DFT results

NiSi (space group Pnma), unsupported Ø 0.57 nm nanowire with [001] axial orientation, made, 12 atoms per repeat, as Ni6Si6, 300 K, current along the wire by PBEsol on rescaled r²SCAN geometries (remark: not checked against measurements; partly reconstructed from the ideal cut; functionals differ widely on its moments; its moments gain little, and may vanish with more k-points) -> Sharvin conductance at a Fermi-level offset of -0.2 eV 1.54 G₀, Sharvin conductance at a Fermi-level offset of -0.1 eV 1.14 G₀, Sharvin conductance at a Fermi-level offset of +0.1 eV 1.00 G₀, Sharvin conductance at a Fermi-level offset of +0.2 eV 0.160 G₀